macedonite (lead titanium oxide), lead-site rhenium (Re_Pb) by r2SCAN (remark: the spin is unsure; this charge state isn't settled) -> Re local moment for q = +4 (PAW sphere) 0.86 μ_B, Re local moment for q = +3 (PAW sphere) 1.63 μ_B, Re local moment for q = +2 (PAW sphere) 0.84 μ_B, Re local moment for q = -1 (PAW sphere) 1.77 μ_B